DFT results

Within AM05, orthorhombic Zn$_{3}$Se$_{2}$Te (Imm2) (remark: doubtful) is found to have an orientationally averaged electronic relative permittivity ε$_{r}$,∞ of 7.971 and a direction-averaged n(0) of 2.823.
orthorhombic GaAlB$_{2}$As$_{4}$ (Amm2) was studied in r2SCAN, where its conduction-band effective mass equals 0.24 m_e.
Within AM05, tetragonal Li$_{2}$ClI (I-42d) (biaxial ε$_{∥}$ = +1.5%, (001) plane) is found to have an orientationally averaged electronic relative permittivity ε$_{r}$,∞ of 2.905, a direction-averaged n(0) of 1.704 and an optical birefringence (extraordinary minus ordinary) of 0.006.
tetragonal Ga$_{3}$PSb$_{2}$ (I-4m2) (external pressure of 1 GPa) was studied in M06-SX, where its computed E$_{gap}$ equals 1.0 eV.
tetragonal V$_{2}$PtGa (P4/mmm) was studied in r2SCAN+SOC, where its mean atomic volume equals 14 Å³/atom.
Within AK13, tetragonal Rb$_{2}$BaMgSb$_{2}$ (P-4m2) (remark: doubtful) is found to have a hole effective mass (harmonic mean over directions) of 3.214 m_e.
Within r2SCAN, rhombohedral In$_{2}$Ga$_{5}$Sb$_{7}$ (R3m) is found to have a mean atomic volume of 31 Å³/atom.
rhombohedral CdZn$_{4}$S$_{3}$Te$_{2}$ (R3m) (external pressure of 1 GPa) was studied in vdW-DF-cx, where its computed minimum direct energy gap equals 0.316 eV.
Within optB88-vdW, trigonal VAlC$_{2}$ (P3m1) is found to have a density of states within about 0.2 eV of the Fermi energy of 0.333 states/eV per atom and a mean Fermi velocity ⟨v$_{F}$⟩ of 3.160 10⁵ m/s.
trigonal Ga$_{3}$SbTe$_{2}$ (P-3m1) was studied in r2SCAN, where its density of states within about 0.2 eV of the Fermi energy equals 0.325 states/eV per atom, its direction-averaged ω$_{p}$ equals 6.499 eV, its ω$_{p}$ (basal plane) equals 6.451 eV, its Drude ħω_p (c-axis component) equals 6.594 eV, its orientation-averaged ρλ product equals 14.36 10⁻¹⁶ Ω m² and its ρλ figure of merit for basal-plane transport equals 14.11 10⁻¹⁶ Ω m².
Within SG4, orthorhombic CsRb$_{2}$AgF$_{4}$ (Imm2) is found to have a computed E$_{gap}$ of 2.2 eV.
Within SCAN+rVV10, hexagonal Ti$_{6}$InBi (P-6m2) is found to have a computed E$_{gap}$ of 0.0 eV.
Within HSE06, orthorhombic NaInS (Cmcm) is found to have a computed E$_{gap}$ of 0.0 eV.
ScTaO4 (I41md) was studied in HLE17 (remark: doubtful), where its conduction-band effective mass equals 1.20 m_e.
Within HSE06, tetragonal RuRh (P4/mmm) (remark: doubtful: it includes the strain energy of another functional's geometry) is found to have an enthalpy of mixing ΔH$_{mix}$ with respect to pure Fm-3m rhodium and Fm-3m ruthenium of 5.101 meV atom⁻¹.
orthorhombic Hg$_{4}$ZnS$_{2}$Se$_{3}$ (Imm2) was studied in r2SCAN (remark: without LO-TO splitting), where its top zone-centre optical mode equals 295 cm⁻¹.